DFT results

antiferrodistortive strontium titanium trioxide, Al-for-Ti substitution (Al(Ti)), charge +1, spin 1, about C1 symmetry, nucleus: Sr with 12 O at 2.66 to 2.86 Å, 2.84 Å from the atom with the most spin by DD-PBE0 on HSE06 geometries (remark: some of the distortion may be the host's own; the isotropic part lacks core polarization) → isotropic ⁸⁷Sr hyperfine coupling constant 3.01 MHz, axial hyperfine constant b(⁸⁷Sr) (with A∥ = a + 2b) -0.15 MHz